First-principles data

Calculations on the reaction O-Sn(tBu)(NMe2)2* + NH3 → O-Sn(tBu)(NH2)(NMe2)* + HNMe2 (co-reactant's ligand exchange; following O-H* + Sn(tBu)(NMe2)3 → O-Sn(tBu)(NMe2)2* + HNMe2; the grafted Sn is bonded to one O of the surface) on α-cristobalite SiO2(101) at a hydroxyl coverage of 4.9 nm⁻² (one OH per silanol Si) (1.63 nm² supercell) with transition-state theory on r2SCAN+rVV10 (remark: this method missed its lab check on barriers; a lower path may exist) yield a log10(r/s⁻¹) per free site from the gas at 1 Torr and 100 °C of -0.1, a log10(r/s⁻¹) per free site from the gas at 1 Torr and 200 °C of 0.3, a log10(r/s⁻¹) per free site from the gas at 1 Torr and 300 °C of 0.6, a log10(r/s⁻¹) per free site from the gas at 1 Torr and 400 °C of 0.7, a log10 of the rate constant (s⁻¹) for reaction from the adsorbed state at 100 °C of 2.2 and a log10 of the rate constant (s⁻¹) for reaction from the adsorbed state at 200 °C of 4.2.
With PBEsol at r2SCAN's lattice, we obtain for the C-vacancy pair (C_{O}–V_{O}) in polar orthorhombic hafnium(IV) oxide in Pca21, #29 (q = -4, 3-coordinate O site, point group C1) an average distance between the defect C atom and 3 neighboring Hf atoms of 2.083 Å.